According to r²SCAN, Zr2Te (P63/mmc) (on the lattice of Ti2Te) has a DOS within ~0.2 eV of EF of 0.342 states/eV per atom, a G_VRH of 51.58 GPa, a VRH-averaged elastic modulus E of 141.9 GPa, a c11 of 215.0 GPa, a c12 of 157.8 GPa and a c13 of 170.4 GPa. According to HSEsol, ordered SnSe0.5Te0.5 (Pmn21) has a calculated direct gap Eg,dir of 1.110 eV. According to GGA-PBEsol, Ru3FeCa2Si2P2 (Ima2) has a formation enthalpy of -0.84 eV/atom. According to SevenNet-l3i5 (machine-learned potential), CuZnS2O8 (C2/m) (+1.5% biaxial strain in the (001) plane) has an elastic strain energy of 2.167 meV atom⁻¹ and a ⟨σ∥⟩ (tension positive) of 1.951 GPa. According to PET-OMat-S (machine-learned potential), CuSr (R-3m) ((0001) plane strained biaxially by +1.5%) has an elastic strain energy of 2.681 meV atom⁻¹ and a ⟨σ∥⟩ (tension positive) of 0.904 GPa. At the SevenNet-0 (machine-learned potential) level, W6CoPtNi4 (Amm2) (-3% biaxial strain in the (100) plane) shows a volume of 13.6 Å^3/atom. At the PET-MAD-S 1.6+D3(BJ) (machine-learned potential) level, PoPBr (P3m1) shows a formation enthalpy of -0.14 eV/atom. According to r²SCAN, Ni2CuAl5 (P2) has a volume of 13.1 Å^3/atom. At the DFT-LDA level, AgZrSi2 (P4/nmm) shows a DOS within ~0.2 eV of EF of 0.448 states/eV per atom. According to GGA-PBEsol, Al5CoIr4 (P4/mmm) ((001) plane strained biaxially by +1.2%) has a reflectivity R(λ = 589 nm) of 51.05 %, a refractive index at 589 nm of 2.790, an extinction coefficient κ (λ = 589 nm) of 2.904, a refractive index at 193 nm of 2.652 and an extinction coefficient κ (λ = 193 nm) of 1.618. At the r²SCAN level, Pt3Hf2Si4 (P-3m1) shows a reflectivity R(λ = 589 nm) of 45.05 %, a refractive index at 589 nm of 3.871 and an extinction coefficient κ (λ = 193 nm) of 1.968. At the r²SCAN level, PtCo3Fe (P21/m) (pressure: 12 GPa) shows a volume of 11.5 Å^3/atom. According to Stillinger-Weber (force field), Zn3Hg3Se4Te2 (Cm) ((100) plane strained biaxially by +1.6%) has an elastic strain energy of 3.581 meV atom⁻¹ and a ⟨σ∥⟩ (tension positive) of 1.299 GPa. At the r²SCAN level, Ba2SrIn3Sn3H3 (R3) shows a strong-absorption edge at α = 10 × 10⁴ cm⁻¹ of 1.461 eV, a reflectivity R(λ = 589 nm) of 49.49 %, a refractive index at 589 nm of 4.966, an extinction coefficient κ (λ = 589 nm) of 1.933, a refractive index at 193 nm of 0.725 and an extinction coefficient κ (λ = 193 nm) of 1.782. According to DFT-LDA, Na2AgCl3 (P-3m1) has a calculated direct gap Eg,dir of 2.708 eV. According to r2SCAN+D3(BJ), Si2HCl5 (P21/c) has a shortest Cl–neighbor distance in the first coordination shell of 2.037 angstrom and a longest Cl–neighbour distance in the first coordination sphere of 2.046 angstrom.